compound, space group, case, method, remark, result
YCuAl, P-62m, "neutral Al monovacancy, 27-atom cell", r2SCAN, -, DOS within ~0.4 eV of E_F 0.533 states/eV per atom
CoPtPdNi5, P4/mmm, -, r2SCAN, -, length of lattice vector a 3.727 Å; lattice constant c 6.840 Å; mass density 11.43 g/cm^3; mean NN distance 2.483 Å; average distance from Co to its 12 nearest neighbors 2.501 Å
hexagonal perovskite Ba3LaRu2O9, -, "neutral Ru antisite on the Ba site (9-fold site), 30-atom cell", r2SCAN, -, M_tot per cell 8 μB; maximum site-projected spin moment 1.567 μB
Pb4SnS4Se, C2/m, "neutral O at an interstitial site, 30-atom cell, from the pure elements", MACE-MPA-0 (machine-learned potential), -, formation energy E_f -0.74 eV
TaIr2, -, "thin (010)-oriented layer, about 12 Å thick", HSE06, -, E_vac − E_F 5.02 eV
Mg13Ag2, P-1, "Li substitutional on Ag, 1 in 6", HSE06, -, energy of substitution 0.23 eV
TiVCrMn, F-43m, "neutral Cr antisite on the vanadium site, 32-atom cell, from the pure elements", MS-PBEl, doubtful: it includes the strain energy of another functional's geometry, formation energy E_f 0.37 eV
ordered Sn0.25Ge0.75, R-3m, "Al substitutional on Sn, 1 in 8", optB88-vdW, -, DOS within ~0.4 eV of E_F 0.134 states/eV per atom
Zr2InN, P63/mmc, "Cd substituting for In, 1 in 8", r2SCAN, "doubtful: the k-mesh, or the interpolation on it, may be too coarse", lattice constant c 14.90 Å; average nearest-neighbor distance at the 12-coordinate dopant site 3.209 Å; relative change in mean atomic volume 0.089 %
MgZn2HgSe2Te2, Pm, -, LDA, -, effective mass of electrons 0.05 mₑ
CaSn2S5, Pmmn, "neutral S monovacancy (4-fold site), 32-atom cell, from the pure elements", TM, doubtful: it includes the strain energy of another functional's geometry, formation energy E_f 1.83 eV
Mg2ScCu, P4mm, -, rev-vdW-DF2, -, DOS within ~0.4 eV of E_F 0.664 states/eV per atom
NbCr2Se6, C2/m, "free-standing 2D crystal, 2 layers", HISS, -, maximum site-projected spin moment 3.114 μB
elemental silicon, P21/m, "(010) facet, 3.8 Å film, hydrogen-capped", N12-SX, -, IP 6.04 eV
NbSe2Cl2, P-1, "free-standing 2D crystal, 2 layers", rVV10, -, cleavage energy 0.33 J/m2
Ti2In5, P4/mbm, "Ag substitutional on In (site 1 of 2), 1 in 20", LDA, -, DOS within ~0.4 eV of E_F 0.734 states/eV per atom
Ti3Zn2Ga, Cmmm, "(100) facet, 5.9 Å film", MACE-MPA-0 (machine-learned potential), -, E_surf 1.63 J/m2
ordered Cd0.25Zn0.75Te, Pmm2, -, HSE06, -, theoretical maximum bandgap in the neighbourhood of the Fermi energy 1.944 eV; theoretical HOMO-LUMO gap 1.944 eV
WPd5Cu4, P4/mmm, "(110) facet, 5.9 Å film", SG4, doubtful, DOS within ~0.2 eV of E_F 0.716 states/eV per atom
CaMnF6, C2/m, "(010) surface, 5.7 Å film", r2SCAN, doubtful: the result may have an error that comes from the set-up or the analysis, maximum site-projected spin moment 2.486 μB
ordered TiIn0.5Al0.5, P4/mmm, "(110) facet, 8.1 Å film", v2-sregTM, -, DOS within ~0.2 eV of E_F 1.035 states/eV per atom
Au8Ga3Sn2, C2/m, "(100) surface, 13.4 Å film", PBEsol, -, E_surf 0.78 J/m2
Cs3K2RbS6, Imm2, -, PBEsol+D3(BJ), -, harmonic average of the effective mass of holes over crystal directions 2.226 mₑ; largest normal-mode wavenumber at the simulation cell's Brillouin-zone center 488.0 cm-1; CsRbS2–CsKS2 mixing energy (Imm2 endmembers as reference) -0.511 meV atom⁻¹
ordered GeS1.5Se0.5, Cm, "I substitutional on Se, 1 in 6", r2SCAN, -, M_tot per cell 1 μB; maximum site-projected spin moment 0.124 μB